Crystal; System; Functional; Remark; IAO partial charge on C in the ground state [e]
SiO2/4H-SiC(1-100) stack; "C atom (bonded to 4 Si at 1.80 to 1.91 Å; 1.8 Å from the defect's centre; 0.3 Å into the 4H-SiC from the interface) at a Si dangling bond (backed by three C) (charge +1; 0.6 Å into the 4H-SiC from the interface) in a stack"; HSE06; one small model of the interface; -1.11